Calculated properties

W3GeSi5 [I4mm], (110) surface, 9.1 Å film by HISS -> calculated bandgap energy 0.00 eV
Sr2SbBr, (001) slab, ~10 Å thick ({100} of the parent cubic lattice), outermost Sb replaced by Bi by MS-B86bl -> electron affinity χ 2.54 eV
UMoC2 [Pnma] by r²SCAN -> E_form -0.42 eV/atom
Ti4In2C (001) surface [I41/amd], 19.1 Å thick film by HSE12s (remark: doubtful: it includes the strain energy of another functional's geometry) -> surface energy γ 1.22 J m⁻²
PbSnO3 (100) surface [C2/m], 18.8 Å thick film by GGA-PBEsol -> E_vac − E_VBM 6.45 eV
Ru2Nb2C3 [P-1] by HSEsol -> near-Fermi-level density of states (DOS, window half-width ≈ 0.4 eV) 0.290 states/eV per atom
YNi3Zn2 [Cmmm], neutral point defect Va_{Ni} (12-fold site), 36-site supercell, all Δμ = 0 relative to the elemental phases by LDA (remark: doubtful: it includes the strain energy of another functional's geometry) -> ΔEf 1.80 eV
Au3InGaSn [P21/m], neutral point defect Sn_{Ga}, 24-site supercell, all Δμ = 0 relative to the elemental phases by OFR2 (remark: doubtful: it includes the strain energy of another functional's geometry) -> ΔEf 0.25 eV
Ti3Sn12S15P2Se13 [Cm], well-separated dopants by optB86b-vdW (remark: doubtful: the moment doesn't fit the electron count, so bands are partly filled on this k-mesh) -> calculated HOMO-LUMO gap 0.000 eV
WMoVSe6, neutral point defect Mo_{Se} (next to 2 Mo and 1 W) in a sheet, supercell size: 27 atoms by r2SCAN+rVV10 (remark: doubtful) -> electron affinity χ 4.48 eV
Zr4Se2Te3S3 [Cm] by r2SCAN+D3(BJ) -> average distance between Te and its 3 nearest neighbours 2.905 Å, average distance between S and its 3 nearest neighbours 2.570 Å
AuAsTe [Pca21] by HISS -> calculated bandgap energy 0.83 eV
Sc3TeSe [P21/m] by r²SCAN -> closest atom–atom distance 2.697 Å
Sc4Cu4Al4InSn3 [Immm] by GGA-PBEsol -> calculated bandgap energy 0.00 eV
HgSe [C2] by HSE06+D3(BJ) -> calculated bandgap energy 1.18 eV; vs observed: HgSe (F-43m): band gap = 0.0 eV (zero-gap material)
ScSb (11-20) surface [P63/mmc], 6.1 Å thick film by HSE (remark: doubtful: this k-mesh is coarse for a metal) -> electron affinity χ 4.07 eV